DFT results

| crystal | symmetry | method | result |
|---|---|---|---|
| Li4Ca3Si2N6 | C2/m | HISS | calculated Eg (HISS) 4.19 eV; calculated Eg^dir − Eg (HISS) 0.08 eV |
| orthorhombic Tl2GeO3 | Cmce | HISS | calculated Eg (HISS) 3.34 eV; calculated Eg^dir − Eg (HISS) 0.15 eV |
| Ga7AlO12 | R-3 | HISS | calculated Eg (HISS) 6.19 eV |
| Ba2LuZrHO5 | Cm | HISS | calculated Eg (HISS) 5.72 eV; calculated Eg^dir − Eg (HISS) 0.36 eV |
| BaLuHO2 | Imma | HISS | calculated Eg (HISS) 4.69 eV; calculated Eg^dir − Eg (HISS) 0.59 eV |
| orthorhombic GeF2 | Pnma | HISS | calculated Eg (HISS) 5.71 eV; calculated Eg^dir − Eg (HISS) 0.30 eV |
| tetragonal Ba2CaO2F2 | I4/mmm | HISS | calculated Eg (HISS) 4.72 eV; calculated Eg^dir − Eg (HISS) 0.02 eV |
| trigonal MgBe2Al2N4 | P-3m1 | HISS | calculated Eg (HISS) 4.75 eV; calculated Eg^dir − Eg (HISS) 0.28 eV |